Q: What does DFT (r2SCAN) give for Sc5MnCu4 (space group P4/mmm)?
A: The average Bader volume per Sc atom is 11.8 Å^3, the average Bader volume per Mn atom is 25.2 Å^3 and the average Bader volume per Cu atom is 22.5 Å^3.